DFT results

Within PBEsol, the (010) surface of YSbS₃ (P2₁/m) (10.1 Å film) is found to have a surface energy σ of 0.50 J/m^2.

Within BEEF-vdW, HfTaMn₂ (P4/mmm) (remark: doubtful: it includes the strain energy of another functional's geometry) is found to have a formation energy from the elements of -0.22 eV atom⁻¹.